First-principles data

wurtzite AlN containing 27.1 at.% scandium relative to total cations, (0001) film, biaxial strain ε = +1%, one quasi-random cation arrangement in an Al35Sc13N48 cell by PBEsol (remark: the same calculation in r2SCAN+rVV10 missed its lab check) -> high-frequency dielectric constant perpendicular to the c axis 5.27, optical dielectric constant along the c-axis 5.57
wurtzite ZnO with Mg on 33.3% of the cation sites, stress-free, one quasi-random Zn32Mg16O48 cell by PBEsol (remark: the same calculation in r2SCAN+rVV10 missed its lab check) -> high-frequency dielectric constant perpendicular to the c axis 4.10, optical dielectric constant along the c-axis 4.19
wurtzite ZnO with Li on 4.17% of the cation sites and Ga on 4.17% of the cation sites, stress-free, one quasi-random Zn44Li2Ga2O48 cell by HSE06 (remark: the same calculation in r2SCAN+rVV10 missed its lab check) -> high-frequency dielectric constant perpendicular to the c axis 3.66, optical dielectric constant along the c-axis 3.72
wurtzite AlN co-doped with Zn (25% of cation sites) and Sn (25% of cation sites), relaxed lattice parameters and positions (zero stress), one Al24Zn12Sn12N48 SQS, no configurational averaging by LDA (remark: the same calculation in r2SCAN+rVV10 missed its lab check) -> high-frequency dielectric constant perpendicular to the c axis 6.09, optical dielectric constant along the c-axis 6.44
cation-deficient wurtzite Ga0.75Sc0.25N with 4.17% of cation sites vacant to compensate O on 12.5% of anion sites, relaxed lattice parameters and positions (zero stress), one Ga34Sc12N42O6 SQS, no configurational averaging by LDA (remark: the same calculation in r2SCAN+rVV10 missed its lab check) -> high-frequency dielectric constant perpendicular to the c axis 5.71, optical dielectric constant along the c-axis 5.75
wurtzite GaN co-doped with Ca (8.33% of cation sites) and Hf (8.33% of cation sites), (0001) film, biaxial strain ε = -2%, one quasi-random cation arrangement in a Ga40Ca4Hf4N48 cell by LDA (remark: the same calculation in r2SCAN+rVV10 missed its lab check) -> high-frequency dielectric constant perpendicular to the c axis 5.91, optical dielectric constant along the c-axis 6.22
wurtzite AlN with Ca on 8.33% of the cation sites and Ti on 8.33% of the cation sites, (0001) film at +3% biaxial strain, one quasi-random Al40Ca4Ti4N48 cell by r2SCAN+rVV10 (remark: this method missed its lab check) -> high-frequency dielectric constant perpendicular to the c axis 4.80, optical dielectric constant along the c-axis 5.07
wurtzite GaN containing 41.7 at.% scandium relative to total cations, (0001) film, biaxial strain ε = +3%, one quasi-random cation arrangement in a Ga28Sc20N48 cell by r2SCAN+rVV10 (remark: this method missed its lab check) -> high-frequency dielectric constant perpendicular to the c axis 6.00, optical dielectric constant along the c-axis 6.20
wurtzite AlN co-doped with Li (12.5% of cation sites) and Ta (12.5% of cation sites), relaxed lattice parameters and positions (zero stress), one Al36Li6Ta6N48 SQS, no configurational averaging by r2SCAN (remark: the same calculation in r2SCAN+rVV10 missed its lab check; the gap is narrow, which makes responses unsure) -> high-frequency dielectric constant perpendicular to the c axis 5.29, optical dielectric constant along the c-axis 6.04
wurtzite AlN co-doped with Sr (4.17% of cation sites) and Si (4.17% of cation sites), relaxed lattice parameters and positions (zero stress), one Al44Sr2Si2N48 SQS, no configurational averaging by r2SCAN+rVV10 (remark: this method missed its lab check) -> high-frequency dielectric constant perpendicular to the c axis 4.32, optical dielectric constant along the c-axis 4.48
wurtzite GaN co-doped with Ca (16.7% of cation sites) and Si (16.7% of cation sites), (0001) film, biaxial strain ε = +2%, one quasi-random cation arrangement in a Ga32Ca8Si8N48 cell by LDA (remark: the same calculation in r2SCAN+rVV10 missed its lab check) -> high-frequency dielectric constant perpendicular to the c axis 5.81, optical dielectric constant along the c-axis 5.81
wurtzite-type AlN containing Zr at 6.25% of cation sites and charge-balancing cation vacancies at 2.08% of cation sites, (0001) film, biaxial strain ε = -3%, one quasi-random cation arrangement in an Al44Zr3N48 cell by LDA (remark: the same calculation in r2SCAN+rVV10 missed its lab check) -> high-frequency dielectric constant perpendicular to the c axis 4.72, optical dielectric constant along the c-axis 5.02
wurtzite AlN co-doped with Zn (12.5% of cation sites) and Mo (4.17% of cation sites), relaxed lattice parameters and positions (zero stress), one Al40Zn6Mo2N48 SQS, no configurational averaging by r2SCAN+rVV10 (remark: this method missed its lab check; the gap is narrow, which makes responses unsure) -> high-frequency dielectric constant perpendicular to the c axis 5.00, optical dielectric constant along the c-axis 5.50
wurtzite AlN with Ca on 4.17% of the cation sites and Ta on 2.08% of the cation sites, stress-free, one quasi-random Al45Ca2TaN48 cell by PBEsol (remark: the same calculation in r2SCAN+rVV10 missed its lab check) -> high-frequency dielectric constant perpendicular to the c axis 4.74, optical dielectric constant along the c-axis 4.99
wurtzite GaN containing 33.3 at.% yttrium relative to total cations, (0001) film, biaxial strain ε = +3%, one quasi-random cation arrangement in a Ga32Y16N48 cell by r2SCAN (remark: the same calculation in r2SCAN+rVV10 missed its lab check) -> high-frequency dielectric constant perpendicular to the c axis 6.16, optical dielectric constant along the c-axis 6.11
wurtzite AlN co-doped with Li (4.17% of cation sites) and Hf (8.33% of cation sites), relaxed lattice parameters and positions (zero stress), one Al42Hf4Li2N48 SQS, no configurational averaging by HSE06 (remark: the same calculation in r2SCAN+rVV10 missed its lab check) -> high-frequency dielectric constant perpendicular to the c axis 4.37, optical dielectric constant along the c-axis 4.57
wurtzite Al0.75Sc0.25N co-doped with Zn (8.33% of cation sites) and Hf (8.33% of cation sites), relaxed lattice parameters and positions (zero stress), one Al28Sc12Hf4Zn4N48 SQS, no configurational averaging by HSE06 (remark: the same calculation in r2SCAN+rVV10 missed its lab check) -> high-frequency dielectric constant perpendicular to the c axis 4.91, optical dielectric constant along the c-axis 5.18
wurtzite AlN co-doped with In (16.7% of cation sites) and Y (16.7% of cation sites), relaxed lattice parameters and positions (zero stress), one Al32In8Y8N48 SQS, no configurational averaging by HSE06 (remark: the same calculation in r2SCAN+rVV10 missed its lab check) -> high-frequency dielectric constant perpendicular to the c axis 4.88, optical dielectric constant along the c-axis 5.03
wurtzite AlN co-doped with Mg (16.7% of cation sites) and Ti (16.7% of cation sites), (0001) film, biaxial strain ε = +2%, one quasi-random cation arrangement in an Al32Mg8Ti8N48 cell by r2SCAN+rVV10 (remark: this method missed its lab check) -> high-frequency dielectric constant perpendicular to the c axis 5.01, optical dielectric constant along the c-axis 5.34
wurtzite-type GaN containing Si at 6.25% of cation sites and charge-balancing cation vacancies at 2.08% of cation sites, relaxed lattice parameters and positions (zero stress), one Ga44Si3N48 SQS, no configurational averaging by r2SCAN+rVV10 (remark: this method missed its lab check) -> high-frequency dielectric constant perpendicular to the c axis 5.29, optical dielectric constant along the c-axis 5.45
wurtzite Zn0.67Mg0.33O with Ge on 2.08% of the cation sites and compensating vacancies on 2.08% of the cation sites, stress-free, one quasi-random Zn30Mg16GeO48 cell by LDA (remark: the same calculation in r2SCAN+rVV10 missed its lab check) -> high-frequency dielectric constant perpendicular to the c axis 3.99, optical dielectric constant along the c-axis 4.06
wurtzite Al0.75Sc0.25N containing 8.33 at.% yttrium relative to total cations, (0001) film, biaxial strain ε = +1%, one quasi-random cation arrangement in an Al32Sc12Y4N48 cell by r2SCAN+rVV10 (remark: this method missed its lab check) -> high-frequency dielectric constant perpendicular to the c axis 5.05, optical dielectric constant along the c-axis 5.25
wurtzite Ga0.75Sc0.25N containing 12.5 at.% lanthanum relative to total cations, relaxed lattice parameters and positions (zero stress), one Ga30Sc12La6N48 SQS, no configurational averaging by LDA (remark: the same calculation in r2SCAN+rVV10 missed its lab check) -> high-frequency dielectric constant perpendicular to the c axis 6.72, optical dielectric constant along the c-axis 6.89
wurtzite-type Zn0.67Mg0.33O containing La at 8.33% of cation sites and charge-balancing cation vacancies at 4.17% of cation sites, relaxed lattice parameters and positions (zero stress), one Zn26Mg16La4O48 SQS, no configurational averaging by LDA (remark: the same calculation in r2SCAN+rVV10 missed its lab check) -> high-frequency dielectric constant perpendicular to the c axis 4.01, optical dielectric constant along the c-axis 4.11